Calculated properties

Within r2SCAN+rVV10//rev-vdW-DF2, OH on Rh(211) with 7.5 preadsorbed C atoms per nm² (1.07 nm² surface supercell) (remark: the same calculation in rev-vdW-DF2 missed its lab check on clean surfaces; the surface itself rearranges; the search may have missed a lower arrangement of the layer; may include a further rebuilding of the surface; the slab's lower magnetic state isn't used) is found to have a formation energy w.r.t. H2O(g) + H2(g) of -0.31 eV and an adsorption energy relative to that on the clean surface (positive = destabilized) of 0.39 eV.